DFT results

- Ni₂CuIn₃ (Cmmm), cell parameters taken from Ni₂AuIn₃: r2SCAN computed bandgap 0.00 eV
- W2MoNbS8 (P3m1), at 4 GPa: LDA atomic volume 16.3 Å³/atom